Within HSEsol, a (001) film of NiCu3 (about 13 Å thick ({10-10} on the underlying hexagonal axes)) is found to have a density of states within about 0.2 eV of the Fermi level of 0.272 states/eV per atom.
TlNi3O6 (space group C2/m) was studied in LDA, where its density of states within about 0.2 eV of the Fermi level equals 0.689 states/eV per atom.
A (110)-oriented surface of Co2ZnGe (space group P4/mmm) (8.0 Å thick) was studied in r²SCAN, where its density of states within about 0.2 eV of the Fermi level equals 0.761 states/eV per atom.
Within LDA, the (100) surface of UFe2Si2 (space group I4/mmm) (7.8 Å film) (remark: doubtful) is found to have a density of states within about 0.2 eV of the Fermi level of 1.435 states/eV per atom, a spin polarisation near the Fermi level of 39.31 % and a largest spin moment on one atom of 1.342 μB.
Ti2Ni2Al (space group P4/mbm) was studied in vdW-DF-cx, where its density of states within about 0.2 eV of the Fermi level equals 0.641 states/eV per atom.
Within PBEsol, a (001)-oriented film of GdP (approximately 8 Å thick) is found to have a density of states within about 0.2 eV of the Fermi level of 0.088 states/eV per atom, a spin polarisation near the Fermi level of 62.67 % and a largest spin moment on one atom of 6.801 μB.
Within N12, Hf5C4N (space group I4/m) is found to have a density of states within about 0.2 eV of the Fermi level of 0.158 states/eV per atom.
Within HSE06, a (11-20)-oriented surface of CrIr2Pd (space group R-3m) (8.0 Å thick) is found to have a density of states within about 0.2 eV of the Fermi level of 0.537 states/eV per atom.
A (110)-oriented surface of ScNi5Al4 (space group P4/mmm) (8.2 Å thick) was studied in LDA (VWN), where its density of states within about 0.2 eV of the Fermi level equals 0.561 states/eV per atom.
A (110)-oriented film of Sr2CaMg3 (film thickness ~9 Å, plane indexed on the ordered lattice, Na replacing the outermost Ca atoms) was studied in r²SCAN, where its density of states within about 0.2 eV of the Fermi level equals 0.878 states/eV per atom.
Zr3Rh2NiGa3 (space group P-62m) was studied in LDA, where its density of states within about 0.2 eV of the Fermi level equals 0.556 states/eV per atom.
A (101)-oriented surface of Ta2WSi2 (space group P4/mbm) (12.4 Å thick) was studied in HISS, where its density of states within about 0.2 eV of the Fermi level equals 0.361 states/eV per atom.
A (110)-oriented surface of Sr3Mg2 (space group P4/mmm) (11.8 Å thick) was studied in HSE06, where its density of states within about 0.2 eV of the Fermi level equals 0.907 states/eV per atom.
A (110)-oriented surface of Zr3ZnIn2 (space group P4/mmm) (6.5 Å thick) was studied in PBEsol, where its density of states within about 0.2 eV of the Fermi level equals 1.093 states/eV per atom.
A (11-20)-oriented surface of TiNb3CN3 (space group R3m) (6.2 Å thick) was studied in r²SCAN+SOC, where its density of states within about 0.2 eV of the Fermi level equals 0.431 states/eV per atom.
Ca2Ni (space group Cmcm) was studied in LDA, where its density of states within about 0.2 eV of the Fermi level equals 0.700 states/eV per atom.